Computed values

crystal & case & method & remark & bond cleavage energy at 0 K [eV] \\
\hline
gas-phase V(NH₂)₂ fragmentation yielding V(NH₂) and NH₂ & - & CCSD(T)//ωB97X-D3(BJ) & not checked against measurements & 3.91 \\
gas-phase dissociation MoMe(CO)3 → MoMe(CO)2 + CO & - & CCSD(T)//ωB97X-D3(BJ) & not checked against measurements & 1.58 \\
gas-phase dissociation Ir(Me-amd)(C2H4)2 → Ir(Me-amd)(C2H4) + C2H4 & Me-amd: N,N'-dimethylacetamidinato & r2SCAN-D4//ωB97X-D3(BJ) & not checked against measurements & 2.26 \\
dissociation of AlFI₂ into AlFI and I in the gas phase & - & B2GP-PLYP-D3(BJ)//ωB97X-D3(BJ) & not checked against measurements & 3.38 \\
gas-phase dissociation SiF2(OEt) → SiF2 + OEt & - & PBE0-D3(BJ)//ωB97X-D3(BJ) & not checked against measurements; a structure keeps a stray imaginary mode & 2.82 \\
gas-phase NiF(OH) fragmentation yielding NiF and OH & - & r2SCAN-D4//ωB97X-D3(BJ) & not checked against measurements; an electronic state is unsure & 4.35 \\
gas-phase dissociation TMDSO → CH3SiHOSiH(CH3)2 + CH3 & parent molecule: 1,1,3,3-tetramethyldisiloxane & B2GP-PLYP-D3(BJ)//ωB97X-D3(BJ) & not checked against measurements & 3.87 \\
gas-phase dissociation InMe(NHMe) → InMe + NHMe & - & CCSD(T)//ωB97X-D3(BJ) & not checked against measurements & 1.31 \\